{"formula": "Na₂B₈O₁₃", "sg": "P2₁/c", "xc": "BLYP", "lattice parameter a [Å]": 8.780, "lattice parameter b [Å]": 18.243, "unit-cell edge length c [Å]": 6.707, "unit-cell angle β [degrees]": 93.55}
{"formula": "Na2Zn3(SeO3)4", "sg": "C2/c", "xc": "LAK", "computed energy band gap [eV]": 4.16}
{"formula": "CaZn₂ intermetallic", "sg": "Imma", "xc": "PBEsol, Reuss's bound at 300 K, on the crystal relaxed again in that", "bulk modulus B_0 [GPa]": 47}
{"formula": "double perovskite EuBa₂SbO₆", "xc": "r2SCAN+rVV10", "cohesion energy [eV/atom]": 5.50}